DFT results

With r2SCAN, we obtain for Tl3(B12H12)Cl (R-3m, #166) a distance between the nearest boron and hydrogen atoms of 1.19 Å, a distance between the nearest thallium and hydrogen atoms of 2.88 Å and a distance between the nearest hydrogen and chlorine atoms of 3.19 Å.
With r2SCAN, we obtain for ZrTiMoPt (F-43m, #216) a distance between the nearest titanium and molybdenum atoms of 2.80 Å, a distance between the nearest zirconium and molybdenum atoms of 2.80 Å and a distance between the nearest zirconium and platinum atoms of 2.80 Å.
With r2SCAN, we obtain for TaFe4Ni15 (P4/mmm, #123) a distance between the nearest iron and nickel atoms of 2.46 Å, a Ni–Ni nearest-neighbor distance of 2.48 Å and a distance between the nearest tantalum and nickel atoms of 2.51 Å.
Calculations on Sr3Pt4In7 (C2/m, #12) with r2SCAN yield a distance between the nearest platinum and indium atoms of 2.73 Å and a distance between the nearest strontium and platinum atoms of 3.21 Å.
Calculations on SrPu(BO3)2 (R-3) with r2SCAN+U yield a distance between the nearest boron and oxygen atoms of 1.38 Å, a distance between the nearest plutonium and oxygen atoms of 2.25 Å and a distance between the nearest strontium and oxygen atoms of 2.54 Å.
With r2SCAN, we obtain for BaNiGa2 (R-3m) a distance between the nearest nickel and gallium atoms of 2.46 Å and a distance between the nearest barium and gallium atoms of 3.45 Å.
Calculations on Mg6RhIr2 (P-3m1, #164) with r2SCAN yield a distance between the nearest magnesium and rhodium atoms of 2.51 Å and a distance between the nearest magnesium and iridium atoms of 2.63 Å.
Calculations on Mg2MnReN4 (I-42m) with r2SCAN yield a distance between the nearest rhenium and nitrogen atoms of 1.86 Å, a distance between the nearest magnesium and nitrogen atoms of 2.08 Å and a distance between the nearest manganese and nitrogen atoms of 2.09 Å.
With r2SCAN, we obtain for Zn4MnSe5 (P3m1, #156) a distance between the nearest zinc and selenium atoms of 2.46 Å and a distance between the nearest manganese and selenium atoms of 2.50 Å.
With r2SCAN+rVV10, we obtain for Na2YPaSe4 (P2/m) a distance between the nearest yttrium and selenium atoms of 2.88 Å, a distance between the nearest protactinium and selenium atoms of 2.91 Å and a distance between the nearest sodium and selenium atoms of 2.96 Å.
Calculations on TbMoO4Br (P-1) with r2SCAN yield a distance between the nearest molybdenum and oxygen atoms of 1.74 Å, a distance between the nearest terbium and oxygen atoms of 2.28 Å and a distance between the nearest terbium and bromine atoms of 2.89 Å.
With r2SCAN+rVV10, we obtain for SrMgCdCl6 (P-31c, #163) a distance between the nearest magnesium and chlorine atoms of 2.50 Å, a distance between the nearest cadmium and chlorine atoms of 2.62 Å and a distance between the nearest strontium and chlorine atoms of 2.90 Å.